When Ru4CeP12 (space group Im-3) (at 6 gigapascals) is calculated with MACE-MPA-0 (machine-learned potential), the volume is 15.0 Å³/atom. When TaGe (space group F-43m) is calculated with optB88-vdW, the volume is 25.1 Å³/atom. When Ti5Mo2C3N4 (space group Imm2) is calculated with PET-OMAD-S (machine-learned potential), the volume is 9.6 Å³/atom. We ran PET-OMAD-S (machine-learned potential) on ordered Hf0.25Ti0.75Si (space group Pm) and found that its volume is 15.1 Å³/atom.